WC-type NbN (P-6m2), (11-20) surface, 8.8 Å film; DFT-LDA; average DOS within approximately ±0.2 eV of the Fermi level: 0.549 states/eV per atom
RhAuPb4 (I422), (100) surface, 10.7 Å film; DFT (PBE); average nearest-neighbor distance: 2.864 Å; film thickness (nucleus to nucleus): 9.382 Å; shortest interatomic distance: 2.744 Å
ZrTaC2 (R-3m), (11-20) surface, 6.4 Å film; DFT-LDA (remark: doubtful: it includes the strain energy of another functional's geometry); surface energy σ: 3.8 J m-2
InGa3AlP2As3 (Cm); DFT-LDA; volume per atom: 22 Å³ per atom
PtNiSi2 (Pmc21); r2SCAN meta-GGA; average DOS within approximately ±0.2 eV of the Fermi level: 0.234 states/eV per atom
CaF2-type CoSi2, (111) surface plane, 9.2-Å-thick slab; revPBE; E_vac − E_F: 5.0 eV; vs observed: CoSi2 (Fm-3m): work function 4.55 eV (polycrystal)
ordered Mg0.25Cd0.25Zn0.5O (P3m1), v(Mg)^{0}, 32-atom host supercell, chemical potentials taken from the elemental phases; revPBE (remark: doubtful: it includes the strain energy of another functional's geometry); defect formation enthalpy ΔH_f: 8.1 eV
SrHfZn2 (P4/mmm), (110) surface plane, 7.4-Å-thick slab; DFT (PBE); E_vac − E_F: 3.2 eV